Computed values

Task: estimate the B2GP-PLYP-D3(BJ)//ωB97X-D3(BJ) result for the gas-phase dissociative ionization e⁻ + SeO(OH) → Se(OH) + O⁺ + 2 e⁻ (remark: not checked against measurements).
Answer: 0 K thermochemical threshold energy 17.72 eV

Q: What does PBE0-D3(BJ)//ωB97X-D3(BJ) give for the gas-phase dissociative electron attachment e⁻ + Et2S → CH3CHSCH2CH3⁻ + H (parent molecule: diethyl sulfide) (remark: not checked against measurements)?
A: The 0 K thermochemical threshold energy is 3.37 eV.

Task: estimate the rev-vdW-DF2 result for MoOCl4(ads) → MoCl4(ads) + O(ads) on Mo(110) at a B precoverage of 23.2 nm⁻² (1.12 nm² cell) (remark: an earlier saddle may be higher).
Answer: d(Mo–O) at the transition state for the bond being cleaved 3.76 angstrom, absolute value of the transition-state imaginary frequency, frozen slab 10 cm-1, net Bader charge on the adsorbate in the activated complex -1.50 e and ZPE correction to Ea,fwd -0.01 eV

Task: estimate the B2GP-PLYP-D3(BJ)//ωB97X-D3(BJ) result for the dipolar dissociation (DD) channel e⁻ + CF3CO → F⁻ + [CF2CO]⁺ + e⁻ (gas phase) (parent molecule: trifluoroacetyl radical) (remark: not checked against measurements).
Answer: 0 K thermochemical threshold energy 9.76 eV

Task: estimate the HSE06 on r²SCAN geometries result for a Ga atom (bonded to 5 O; 3.51 Å from the defect) at an O vacancy holding one H (charge -1; as H on metal; the missing O was bonded to 1 In and 3 Ga; nearest metals Ga at 1.5 Å, Ga at 2.1 Å, Ga at 2.1 Å, In at 2.3 Å and In at 3.5 Å) in amorphous In-Ga-O with In:Ga = 1:5 (remark: such values missed their lab check; a learned potential made the glass; metals trap two of the electrons, and in HSE06 such forms are almost never as stable as charge +1).
Answer: ⁷¹Ga quadrupole coupling C_Q (eQV_zz/h) -25.3 MHz

Task: estimate the RPBE//r²SCAN+rVV10 result for the etch reaction ZnCl2(s) + 2 NMe3(g) → ZnCl2(NMe3)2(g) of solid ZnCl2 in Pna21 (remark: only r2SCAN+rVV10 has a lab check's verdict).
Answer: ΔE_overall per atom removed -0.49 eV

Q: What does r²SCAN+rVV10//rev-vdW-DF2 give for (CH3)3CN-covered Si-terminated tetragonal WSi2(112) (1.66 nm² cell) (remark: not checked against measurements; the surface itself rearranges; a forced packing, past saturation)?
A: The Ē_f per adsorbate (θ = 4.8 nm⁻², zero of energy: CH4(g), NH3(g), H2(g)) is 3.48 eV.

Task: estimate the r²SCAN+rVV10 result for the reaction [C6H5N]H* + Hf(NEtMe)4 → [C6H5N]Hf(NEtMe)3* + HNEtMe (Hf(NEtMe)4 = tetrakis(ethylmethylamido)hafnium) at a full inhibitor layer of aniline (bound by aniline → C6H6N* + ½ H2; 1.9 per nm²) on clean ruthenium (0001) surface (1.57 nm² cell) (remark: not checked against measurements).
Answer: ETS relative to the separated reactants -0.59 eV, reaction barrier from the adsorbed state 0.60 eV, E(adsorbed products) − E(separated reactants) -1.57 eV and overall reaction energy, separated reactants to separated products -0.94 eV

Task: estimate the HSE06 result for the V_Ge defect in argutite (GeO2) (charge -3, spin 1/2, about C1 symmetry, nucleus: Ge with 6 O at 1.76 to 1.98 Å, 4.33 Å from the atom with the most spin) (remark: the isotropic part lacks core polarization).
Answer: isotropic ⁷³Ge hyperfine constant 1.20 MHz and anisotropic ⁷³Ge hyperfine coupling constant b (A∥ = a + 2b) 0.01 MHz

Task: estimate the transition-state theory on ωB97M-V//r²SCAN+rVV10 result for bis(ethylcyclopentadienyl)ruthenium adsorbed on a full inhibitor layer of methanesulfonic acid (bound by MeSO3H + OH* → CH3SO3* + H2O; 0.7 per nm²) on methylated amorphous SiO2 with 2.8 × 10¹⁴ Si-CH3/cm² and 1.4 × 10¹⁴ OH/cm² (SiOCH model) (1.45 nm² cell, gas at 10 Pa) (remark: not checked against measurements; one patch of a glass that a learned potential made; the slab may have a lower form; with estimated vibrations).
Answer: base-10 logarithm of the equilibrium fractional coverage of the intact adsorbate at 250 °C, without reactions -7.9

Task: estimate the DD-RSH-CAM result for the Na_Ga defect in zinc-blende GaP (remark: a further charge may be stable).
Answer: upper limit of the stable charge-state range 0.00 e and minimum stable charge q_min -2 e

Q: What does transition-state theory on r²SCAN-D4//PBE0-D3(BJ) give for the gas-phase reaction TiMe4 + H2S → TiMe3(SH) + CH4 (remark: not checked against measurements; the barrier from the reactants' complex may be much higher)?
A: The log10 of the pseudo-first-order rate constant in s⁻¹ at 100 Pa of co-reactant and 200 °C is -0.4, the log10 of the pseudo-first-order rate constant in s⁻¹ at 100 Pa of co-reactant and 300 °C is 0.3 and the log10 of the pseudo-first-order rate constant in s⁻¹ at 100 Pa of co-reactant and 400 °C is 0.7.

Task: estimate the ωB97X-D3(BJ) result for the gas-phase reaction CH3CH2OH + Si(OH)3(Si(OH)3) → SiH(OH)3 + Si(OH)3(OCH2CH3) (second reactant: a molecular model of an oxygen vacancy, which is an Si-Si bond; surface modeled: silica).
Answer: ΔrS(298 K, 1 bar) 10.8 J/(mol K) and ΔZPE of reaction -2.7 kJ/mol

Q: What does LDA give for polar orthorhombic (Pca21) ZrO2 with Ce on 6.25% of the cation sites, with the dopants filling adjacent cation planes in turn, normal to the polar phase's b axis (stress-free, Zr30Ce2O64 cell, lowest unconstrained path found for polarization reversal in 32 formula units) (remark: not checked against measurements; its saddle is one of uniform reversal)?
A: The transition-state energy for polarization switching, relative to the initial polar state is 24.1 meV per formula unit.

Q: What does HSE06 give for Ga4LuNi in Cmcm, no. 63 (r2SCAN structure, axes a < c < b)?
A: The average Fermi velocity is 8.98 ×10⁵ m/s.

Q: What does r²SCAN give for an O atom (bonded to 1 In and 2 Zn; to 2 In and 2 Zn without the defect; 2.51 Å from the defect) at an O vacancy holding one H (charge -1; as H on metal; the missing O was bonded to 1 In, 1 Ga and 1 Zn; nearest metals Zn at 1.8 Å, In at 1.8 Å, In at 2.8 Å, In at 2.9 Å and Ga at 3.1 Å) in amorphous In-Ga-Zn oxide (In:Ga:Zn = 4:2:3) (remark: such values missed their lab check; a learned potential made the glass; metals trap two of the electrons, and in HSE06 such forms are almost never as stable as charge +1)?
A: The ¹⁷O quadrupolar coupling constant C_Q is -3.26 MHz and the EFG asymmetry parameter η is 0.82.

Task: estimate the r²SCAN+rVV10 result for P_S point defect in suspended monolayer 1T-SnS2 (remark: a lower bound, as the guest's own compounds aren't counted; not checked against measurements).
Answer: E_f (q = 0), Sn-rich, μ_P from black P 1.70 eV and E_f (q = 0), S-rich, μ_P from black P 2.39 eV

Task: estimate the ωB97M(2)//PBE0-D3(BJ) result for the gas-phase reaction MoOI3 → MoI3 + O (remark: not checked against measurements).
Answer: ΔH_rxn at 298 K 629.8 kJ/mol

Q: What does scalar-relativistic r²SCAN give for the copper–zirconium neutral-atom pair in isolation (lowest electronic state found, spin-unrestricted)?
A: The mean-square total spin ⟨S²⟩ at a distance of 0.25 Å is 0.75, the mean-square total spin ⟨S²⟩ at a distance of 0.3 Å is 0.76, the mean-square total spin ⟨S²⟩ at a distance of 0.35 Å is 0.75, the mean-square total spin ⟨S²⟩ at a distance of 0.4 Å is 0.75, the mean-square total spin ⟨S²⟩ at a distance of 0.45 Å is 0.76 and the mean-square total spin ⟨S²⟩ at a distance of 0.5 Å is 0.76.

Q: What does ωB97M-V//r²SCAN+rVV10 give for the reaction Ni* + PEt3(g) → Ni(PEt3)* at the added Ni atom (originally bonded to 4 Cl) on (10-14) NiCl2 with one additional NiCl2 unit (1.44 nm² cell) (remark: not checked against measurements; another spin state is close in energy)?
A: The reaction energy of the ligand uptake step is -2.44 eV.

Q: What does harmonic transition-state theory on RPBE//rev-vdW-DF2 give for the reaction SiHCl* → SiH* + Cl* on Ir(111)?
A: The log10 kf(200 °C) in s⁻¹ is 10.8, the log10 kf(300 °C) in s⁻¹ is 11.2, the log10 kf(400 °C) in s⁻¹ is 11.4 and the log10 of the backward rate constant in site⁻¹ s⁻¹ at 300 °C and unit coverages is 10.8.

Task: estimate the HSE06 result for the F_O defect in a-In-Ga-O (In/Ga = 2/1) (at an O site originally bonded to Ga at 1.81 Å, In at 2.14 Å, In at 2.28 Å) (remark: a learned potential made the glass; not checked against measurements; one site in one model).
Answer: energy of the oxygen vacancy filling reaction with half a molecule of F2 (defect charge 0 unfilled and +1 filled, Fermi level at the conduction band minimum, negative if favoured) -4.78 eV and energy of the oxygen vacancy filling reaction with half a molecule of F2 (defect charge +2 unfilled and +1 filled, Fermi level at the conduction band minimum, negative if favoured) -3.91 eV

Task: estimate the r²SCAN result for Sb_Si–N_i in c-Si (charge +2, Cs symmetry, local vibrational mode: the highest of 2, mainly a stretch of Si-N).
Answer: ν_harm 877 cm-1, harmonic vibrational frequency (64-site supercell, single k-point) 883 cm-1, ν̃_harm (¹⁴N → ¹⁵N at the defect's N) 855 cm-1 and harmonic vibrational frequency with silicon-30 substituted for silicon-28 at a site 1.70 Å from the defect's nitrogen atom 870 cm-1

Task: estimate the r²SCAN+rVV10 result for a P4mm PbTiO3(001) ferroelectric capacitor with RuO2-terminated SrRuO3(001) top and bottom electrodes in short circuit (17 cation planes thick, ending in PbO, cubic perovskite SrRuO3 strained to fit the film, abrupt single-domain model, at the interface that the polarization points toward) (remark: not checked against measurements).
Answer: number of contacts per unit area between film Pb and electrode Sr atoms 6.6 per nm², shortest distance from a film lead atom to an electrode strontium atom 3.87 angstrom and average Pb(film)–Sr(electrode) contact distance 3.87 angstrom

Q: What does rev-vdW-DF2 give for the reaction CHCHC* → CCHC* + H* on Ni(111) (remark: not checked against measurements)?
A: The energy of reaction with all species adsorbed separately is 0.14 eV.

Task: estimate the r²SCAN with semicore states result for an In atom (bonded to 5 O at 2.09 to 2.21 Å) in low-density a-InGaZnO4 model with ρ = 5.24 g·cm⁻³ (defect-free, quenched sample 5) (remark: such values missed their lab check, which had only other elements; a learned potential made the glass).
Answer: C_Q (e²qQ/h) of ¹¹⁵In 207 MHz

Q: What does a collision-limit estimate on PBE0-D3(BJ) give for the gas-phase reaction TiCl3(O2CH) → TiCl3 + O2CH (remark: not checked against measurements)?
A: The upper limit of log10 k∞ (k∞ in s⁻¹) at 200 °C is -20.7, the upper limit of log10 k∞ (k∞ in s⁻¹) at 300 °C is -13.7 and the upper limit of log10 k∞ (k∞ in s⁻¹) at 400 °C is -8.9.

Q: What does LDA give for HfO2:Sc (6.25 cat%) in the monoclinic P21/c phase with compensating V_O on 1.56% of sites (stress-free, one quasi-random Hf30Sc2O63 cell) (remark: not checked against measurements)?
A: The mean optical dielectric constant is 4.94.

Task: estimate the PBEsol result for Ir_5 on clean AlN(10-10) (lowest form found, unreacted with the surface) (remark: the same calculation in r2SCAN+rVV10 missed its lab check; a larger cell may hold a lower, longer shape).
Answer: binding energy per atom relative to isolated adatoms (positive = bound) 1.71 eV, detachment energy of one atom to an isolated adatom 2.35 eV, formation energy per atom relative to the bulk metal 2.15 eV, mean adsorption energy per atom relative to free atoms (positive = exothermic) 6.23 eV and fragmentation energy into adsorbed clusters of 3 and 2 atoms 2.14 eV

Task: estimate the DD-PBE0 on r²SCAN+rVV10 geometries result for RP-structured Sr4Ti3O10 ((001) film at -3% biaxial strain, space group Cmce) (remark: not checked against measurements; the Ruddlesden-Popper cell can't hold tilts that may lower it).
Answer: theoretical bandgap 3.83 eV

Task: estimate the r²SCAN+rVV10//rev-vdW-DF2 result for AlH(CH3) adsorbed on Al/Ni-terminated NiAl(110) precovered with 8.5 CO per nm² (0.94 nm² cell) (remark: the same calculation in rev-vdW-DF2 missed its lab check on clean surfaces; the layer rearranges into a higher form than its reference, and a lower one may exist).
Answer: ΔEf vs. Al(s) and CH4(g) 0.22 eV

Task: estimate the harmonic transition-state theory on RPBE//rev-vdW-DF2 result for the reaction Ti(N(CH3)2)* → Ti(CH3NCH2)* + H* on Si-terminated TiSi(210) (axes b < c < a) (remark: the barrier may be too low, as DFT didn't follow the whole path).
Answer: log10 kf(200 °C) in s⁻¹ 4.0, log10 kf(300 °C) in s⁻¹ 5.4, log10 kf(400 °C) in s⁻¹ 6.4 and log10 of the backward rate constant in site⁻¹ s⁻¹ at 300 °C and unit coverages 8.5